| Crystal | Space group | Functional | Result | measured |
|---|---|---|---|---|
| Lu3Mn3Ga2Si | #189 | DFT-r2SCAN | density 8.44 g/cc; energy relative to competing phases 3 meV atom⁻¹; atomization energy per atom 4.20 eV per atom; density of states at the Fermi level 0.42 per eV per atom | - |
| RbBeP | #31 | r2SCAN+rVV10 | density 3.09 g/cc; energy relative to competing phases 160 meV atom⁻¹; atomization energy per atom 3.18 eV per atom | - |
| Ta5Os3B4 | #47 | DFT-PBE | density 16.54 g/cc; energy relative to competing phases 31 meV atom⁻¹; atomization energy per atom 8.15 eV per atom; density of states at the Fermi level 0.56 per eV per atom | - |
| Rb2NaGaAs2 | #72 | rev-vdW-DF2 | density 3.93 g/cc; energy relative to competing phases -75 meV atom⁻¹ | - |
| SrCuTeF | #129 | DFT-r2SCAN | density 5.98 g/cc; energy relative to competing phases 6 meV atom⁻¹; atomization energy per atom 4.33 eV per atom | - |
| CrO(OH) | Pmn21 | DFT-r2SCAN | density 4.53 g/cc; energy relative to competing phases -8 meV atom⁻¹; atomization energy per atom 4.81 eV per atom | CrO(OH) (bracewellite, Pnma): density 4.47 g/cm³ (single crystal) |
| MoF3 | #221 | r2SCAN+U | density 3.66 g/cc | MoF3 (hexagonal, R-3c): density 4.64 g/cm³ (298 K) |
| CrSi2O5 | #51 | r2SCAN+U | density 2.78 g/cc; energy relative to competing phases 58 meV atom⁻¹ | - |
| KZnSb2 | #129 | DFT-PBE | density 4.56 g/cc; energy relative to competing phases 59 meV atom⁻¹; atomization energy per atom 2.09 eV per atom; density of states at the Fermi level 0.34 per eV per atom | - |
| Li3FeF6 | #148 | r2SCAN+U | density 3.05 g/cc; energy relative to competing phases 18 meV atom⁻¹ | - |
| Mn3SeS2 | #63 | DFT-r2SCAN | density 4.75 g/cc; energy relative to competing phases 33 meV atom⁻¹; atomization energy per atom 4.05 eV per atom | - |
| Sb2S3 | #8 | DFT-r2SCAN | density 4.06 g/cc; energy relative to competing phases 24 meV atom⁻¹; atomization energy per atom 3.07 eV per atom | Sb2S3 (Pnma): cohesive energy 3.12 eV per atom (heats of formation); Sb2S3 (orthorhombic, Pnma): density 4.562 g/cm³ (298 K) |
| NaAg3SeS | #187 | DFT-r2SCAN | density 5.67 g/cc; atomization energy per atom 2.97 eV per atom | - |
| NaGaH4 | #63 | DFT-r2SCAN | density 1.96 g/cc; atomization energy per atom 2.37 eV per atom | - |
| B2O2S | #146 | DFT-PBE | density 1.42 g/cc; energy relative to competing phases 38 meV atom⁻¹; atomization energy per atom 6.04 eV per atom | - |
| orthorhombic CsPbBr3 | #62 | r2SCAN+rVV10 | density 4.96 g/cc; atomization energy per atom 3.12 eV per atom | density 4.86 g/cm³ (orthorhombic) |